K2AgClF6 (space group P-1) | r2SCAN shifted to the HSE06 gap | refractive index in the long-wavelength limit 1.56 | optical dielectric constant 2.44 | RI at 589 nm 1.59 | Δn (long-wavelength limit) 0.253 | birefringence (λ = 589 nm) 0.282 | E_onset (direct absorption, α = 1/μm) 2.77 eV
Ba3(AsO4)2 (space group R-3m) | r2SCAN shifted to the HSE06 gap | refractive index in the long-wavelength limit 1.79 | optical dielectric constant 3.22 | RI at 589 nm 1.81 | Δn (long-wavelength limit) 0.013 | birefringence (λ = 589 nm) 0.013 | ν_d 55
SrAs (space group P-6m2) | r2SCAN+rVV10 shifted to the HSE06 gap | refractive index in the long-wavelength limit 2.87 | optical dielectric constant 8.22 | RI at 589 nm 3.93 | Δn (long-wavelength limit) 1.026 | birefringence (λ = 589 nm) 2.932 | E_onset (direct absorption, α = 1/μm) 2.00 eV
W2NCl8 (space group P-1) | r2SCAN+U+rVV10 shifted to the HSE06 gap | refractive index in the long-wavelength limit 2.36 | optical dielectric constant 5.55 | RI at 589 nm 2.91 | Δn (long-wavelength limit) 0.212 | birefringence (λ = 589 nm) 1.046 | E_onset (direct absorption, α = 1/μm) 1.28 eV
Ga2SbS4 (space group P4/nnc) | r2SCAN shifted to the HSE06 gap | refractive index in the long-wavelength limit 2.62 | optical dielectric constant 6.87 | RI at 589 nm 2.84 | Δn (long-wavelength limit) 0.121 | birefringence (λ = 589 nm) 0.167 | ν_d 9.0
La2BiCuS5 (space group Pnma) | r2SCAN shifted to the HSE06 gap | refractive index in the long-wavelength limit 2.97 | optical dielectric constant 8.82 | RI at 589 nm 3.40 | Δn (long-wavelength limit) 0.090 | birefringence (λ = 589 nm) 0.244 | E_onset (direct absorption, α = 1/μm) 1.95 eV
NpO3F2 (space group C2/m) | r2SCAN shifted to the HSE06 gap with spin–orbit coupling | refractive index in the long-wavelength limit 2.05 | optical dielectric constant 4.21 | RI at 589 nm 2.35 | Δn (long-wavelength limit) 0.879 | birefringence (λ = 589 nm) 1.350 | E_onset (direct absorption, α = 1/μm) 1.93 eV
RbTl2NpF8 (space group I-4m2) | r2SCAN shifted to the HSE06 gap | refractive index in the long-wavelength limit 1.75 | optical dielectric constant 3.05 | RI at 589 nm 1.85 | Δn (long-wavelength limit) 0.026 | birefringence (λ = 589 nm) 0.054 | E_onset (direct absorption, α = 1/μm) 2.30 eV
KAg2AsBr6 (space group R3) | r2SCAN+rVV10 shifted to the HSE06 gap | refractive index in the long-wavelength limit 2.19 | optical dielectric constant 4.79 | RI at 589 nm 2.32 | Δn (long-wavelength limit) 0.008 | birefringence (λ = 589 nm) 0.016 | ν_d 11
Eu2Mg3H10 (space group C2/m) | r2SCAN shifted to the HSE06 gap | refractive index in the long-wavelength limit 2.11 | optical dielectric constant 4.43 | RI at 589 nm 2.30 | Δn (long-wavelength limit) 0.023 | birefringence (λ = 589 nm) 0.036 | E_onset (direct absorption, α = 1/μm) 2.36 eV
SrSc2Se4 (space group Pnma) | r2SCAN+rVV10 shifted to the HSE06 gap | refractive index in the long-wavelength limit 2.68 | optical dielectric constant 7.20 | RI at 589 nm 3.01 | Δn (long-wavelength limit) 0.079 | birefringence (λ = 589 nm) 0.126 | E_onset (direct absorption, α = 1/μm) 2.38 eV
RbNa2Fe3(P2O7)2Cl (space group C2/c) | r2SCAN+U shifted to the HSE06 gap | refractive index in the long-wavelength limit 1.67 | optical dielectric constant 2.79 | RI at 589 nm 1.69 | Δn (long-wavelength limit) 0.031 | birefringence (λ = 589 nm) 0.033 | ν_d 55
KYMgBr6 (space group P-31c) | r2SCAN+rVV10 shifted to the HSE06 gap | refractive index in the long-wavelength limit 1.76 | optical dielectric constant 3.09 | RI at 589 nm 1.79 | Δn (long-wavelength limit) 0.019 | birefringence (λ = 589 nm) 0.022 | ν_d 32
Rb3TmNb2O8 (space group P-3m1) | r2SCAN shifted to the HSE06 gap | refractive index in the long-wavelength limit 1.78 | optical dielectric constant 3.17 | RI at 589 nm 1.81 | Δn (long-wavelength limit) 0.057 | birefringence (λ = 589 nm) 0.061 | ν_d 41
hexagonal Y(OH)3 | r2SCAN shifted to the HSE06 gap | refractive index in the long-wavelength limit 1.73 | optical dielectric constant 2.99 | RI at 589 nm 1.75 | Δn (long-wavelength limit) 0.022 | birefringence (λ = 589 nm) 0.025 | ν_d 59
C14H12ClCoN11 (space group P21) | r2SCAN+rVV10 shifted to the HSE06 gap | refractive index in the long-wavelength limit 1.75 | optical dielectric constant 3.05 | RI at 589 nm 1.78 | Δn (long-wavelength limit) 0.060 | birefringence (λ = 589 nm) 0.064 | ν_d 33
Ba2CaBi2 (space group Cmc21) | r2SCAN shifted to the HSE06 gap with spin–orbit coupling | refractive index in the long-wavelength limit 2.99 | optical dielectric constant 8.92 | RI at 589 nm 3.70 | Δn (long-wavelength limit) 0.045 | birefringence (λ = 589 nm) 0.524 | E_onset (direct absorption, α = 1/μm) 1.19 eV
NaTlUF6 (space group P-31c) | r2SCAN+U shifted to the HSE06 gap | refractive index in the long-wavelength limit 1.52 | optical dielectric constant 2.30 | RI at 589 nm 1.53 | Δn (long-wavelength limit) 0.014 | birefringence (λ = 589 nm) 0.015 | ν_d 49
M'-YbTaO4 | r2SCAN shifted to the HSE06 gap | refractive index in the long-wavelength limit 1.95 | optical dielectric constant 3.79 | RI at 589 nm 1.97 | Δn (long-wavelength limit) 0.086 | birefringence (λ = 589 nm) 0.090 | ν_d 60
Rb2PbZnF6 (space group Fm-3m) | r2SCAN shifted to the HSE06 gap | refractive index in the long-wavelength limit 1.59 | optical dielectric constant 2.54 | RI at 589 nm 1.61 | ν_d 43 | E_onset (direct absorption, α = 1/μm) 6.30 eV | calculated onset–gap separation (E_onset − E_gap) 0.81 eV
AgNO2 (space group Imm2) | r2SCAN+rVV10 shifted to the HSE06 gap | refractive index in the long-wavelength limit 2.00 | optical dielectric constant 4.00 | RI at 589 nm 2.09 | Δn (long-wavelength limit) 0.524 | birefringence (λ = 589 nm) 0.629 | ν_d 13
CdGeAsP (space group Cc) | r2SCAN shifted to the HSE06 gap | refractive index in the long-wavelength limit 3.38 | optical dielectric constant 11.4 | RI at 589 nm 4.27 | Δn (long-wavelength limit) 0.041 | birefringence (λ = 589 nm) 0.187 | E_onset (direct absorption, α = 1/μm) 1.27 eV
Ba3CaPa2O9 (space group P-3m1) | r2SCAN shifted to the HSE06 gap | refractive index in the long-wavelength limit 1.92 | optical dielectric constant 3.70 | RI at 589 nm 1.95 | Δn (long-wavelength limit) 0.013 | birefringence (λ = 589 nm) 0.014 | ν_d 43
CsRb2Pb2Br7 (space group C2/m) | r2SCAN+rVV10 shifted to the HSE06 gap | refractive index in the long-wavelength limit 1.95 | optical dielectric constant 3.82 | RI at 589 nm 2.09 | Δn (long-wavelength limit) 0.056 | birefringence (λ = 589 nm) 0.115 | E_onset (direct absorption, α = 1/μm) 2.61 eV